Calculated properties

- SrCu2Ga2 (space group P4/nmm): DFT-HSE06 (remark: without LO-TO splitting) ω_max(Γ) 198 cm-1
- intermetallic CaLiGa3 (space group I-4m2): DFT-r2SCAN enthalpy of formation -0.48 eV atom⁻¹
- CsCl-type NpAs: PET-OMat-S (machine-learned potential) enthalpy of formation -0.55 eV atom⁻¹
- In2Al4N3As3 (space group P3m1), fixed Ga2Al4N3As3 cell: DFT-PBEsol DOS near EF (about ±0.4 eV) 0.134 states/eV per atom
- CsRb2MnO4 (cesium rubidium manganese oxide) (space group I-42m), under 0.5 GPa pressure: DFT-r2SCAN calculated band gap 2.03 eV
- Nb2Os3Co (space group R-3m): MACE-MPA-0 (machine-learned potential) Voigt–Reuss–Hill shear modulus 82.15 GPa, E_Hill 225.2 GPa, second-order elastic constant C11 450.9 GPa, second-order elastic constant C12 265.6 GPa, second-order elastic constant C13 204.9 GPa, second-order elastic constant C33 385.1 GPa
- CaTl2I4 (calcium thallium iodide) (space group C2/m): DFT-r2SCAN CBM effective mass 0.47 m_e
- CuAu-ordered CuInS2: r²SCANh calculated smallest valence-to-conduction band gap at the same k-point 1.005 eV, median energy of optical transitions 5.614 eV; vs observed: CuInS2 (tetragonal, I-42d): band gap 1.5 eV (direct)
- SrCuAs (strontium copper arsenide) (space group P4/nmm): MS-B86bl V/N 22.2 Å³ per atom
- Ca4Zr4O11 (calcium zirconium oxide) (space group Amm2): DFT-r2SCAN volumetric mass density 4.377 g/cm3, ⟨dNN⟩ 2.145 Å, a-axis lattice constant 8.159 Å, b-axis length 8.080 Å, unit cell dimension c 8.071 Å, mean first-shell distance at the Ca site 2.632 Å
- intermetallic Hf5RhRu4 (space group P4/mmm), (001) plane strained biaxially by +2%, remaining dimensions unchanged: DFT-PBEsol ΔE vs. the undeformed cell 19.39 meV atom⁻¹, average in-plane normal stress (+ tensile, − compressive) 9.257 GPa
- CdScAlSe2Te2 (space group C2): TASK calculated band gap 2.02 eV
- C12H24N2Se2 (space group P-1): rVV10 calculated band gap 1.33 eV
- γ-TiAl, +1% strain along [001], no Poisson relaxation: DFT-HSE06 DOS near EF (about ±0.2 eV) 0.553 states/eV per atom, mean Fermi velocity ⟨vF⟩ 5.418 10⁵ m/s, ΔE vs. the undeformed cell 1.128 meV atom⁻¹, axial stress under uniaxial loading (tensile positive) 2.154 GPa
- Sn2LaTaO6 (space group R-3): DFT-r2SCAN directionally averaged hole effective mass (harmonic mean) 0.702 m_e, Voigt–Reuss–Hill shear modulus 29.72 GPa, E_Hill 78.30 GPa, second-order elastic constant C11 118.8 GPa, second-order elastic constant C12 90.88 GPa
- intermetallic Co3Al2 (space group P4/mmm): OFR2 magnetic moment per atom 0.44 Bohr magnetons per atom